O interstitial in amorphous In-Ga-O (In:Ga = 1:5) (at a site where it rests at charge 0 as a peroxide ion, with O bonded to Ga at 1.94 Å, Ga at 1.95 Å, and O bonded to Ga at 1.94 Å) was studied in HSE06 (remark: a learned potential made the glass; not checked against measurements, and a related check on crystals missed; the RPA puts such levels lower in energy; one site in one model; includes a lasting rearrangement of the glass), where its transition level ε(0/-2) measured down from the CBM equals 1.26 eV.